Computed values

Formula	Symmetry	System	Theory	Result
TaW3Se8	P-6m2	-	rev-vdW-DF2	density of states within about 0.4 eV of the Fermi level 0.227 states/eV per atom
Nb5Si3	I4/mcm	+3% uniaxial strain along [100]	HISS	density of states within about 0.4 eV of the Fermi level 0.318 states/eV per atom
Pd$_8$Ga$_2$Bi	C2/m, monoclinic	fixed Pd$_8$Si$_2$Bi cell	DFT (PBEsol)	density of states within about 0.4 eV of the Fermi level 0.438 states/eV per atom
FeCoSi	Pnma, orthorhombic	-	HSE06 hybrid DFT	density of states within about 0.4 eV of the Fermi level 0.320 states/eV per atom; spin polarisation near the Fermi level -37.16 %; largest spin moment on one atom 2.847 μB
MgMnRu$_2$	R$\bar{3}$m, rhombohedral	-	AM05	density of states within about 0.4 eV of the Fermi level 1.114 states/eV per atom; largest spin moment on one atom 2.368 μB
Sc$_3$SnC$_2$	P6$_3$/mmc, hexagonal	-	HSE06 hybrid DFT	density of states within about 0.4 eV of the Fermi level 0.473 states/eV per atom; elastic constant C11 121.5 GPa; elastic constant C12 176.3 GPa; elastic constant C13 32.82 GPa; elastic constant C33 192.2 GPa; elastic constant C44 48.27 GPa
HfTiAsSb	P3m1	P3m1 order with 38% unlike pairs	rev-vdW-DF2	density of states within about 0.4 eV of the Fermi level 0.512 states/eV per atom
ScCoSiC	Pmc2$_1$, orthorhombic	-	DFT (PBEsol)	density of states within about 0.4 eV of the Fermi level 0.570 states/eV per atom
Cd$_3$S$_2$Te	P$\bar{3}$m1, trigonal	-	r2SCAN meta-GGA	density of states within about 0.4 eV of the Fermi level 0.149 states/eV per atom
BaCa$_2$Ag$_3$O$_6$	C2/m, monoclinic	fixed BaSr$_2$Ag$_3$O$_6$ cell	HISS+SOC	density of states within about 0.4 eV of the Fermi level 0.125 states/eV per atom
PbSi$_7$C$_3$Ge$_5$	R3m, rhombohedral	under 12 GPa pressure	AM05	density of states within about 0.4 eV of the Fermi level 0.129 states/eV per atom
TiSn$_2$Te$_6$	R$\bar{3}$, rhombohedral	ordering with R$\bar{3}$ symmetry, 33% of pairs unlike	r2SCAN+D3(BJ)	density of states within about 0.4 eV of the Fermi level 0.459 states/eV per atom; energy relative to the R-3 order with 67% unlike pairs -11.95 meV/atom